{"compound": "HgCN2", "space_group": "R-3m", "method": "AFQMC", "cohesion energy [eV per atom]": 3.903}
{"compound": "CdI2-type SiS2", "space_group": "P-3m1", "experiment": "SiS2 (Ibam): cohesive energy = 4.21 eV per atom (heats of formation)", "method": "AFQMC", "cohesion energy [eV per atom]": 4.269}